TASK run on O-deficient site (V_O) with added N close to the a-HfO₂/a-InGa₃Zn₂O₈ interface, a-InGa₃Zn₂O₈ side of interface 1, d = 6.3 Å (remark: one site in one model; the same calculation in HSE06 missed its lab check) finished: ε(0/-1) − E_VBM, a-InGa₃Zn₂O₈ = 1.04 eV